Simulation summary

r2SCAN+rVV10 predicts that Cs2BrCl [R-3m] has an E_f of -2.16 eV/atom. r2SCANh gives Cu8B24S13 [P1] an E_f of -0.35 eV/atom.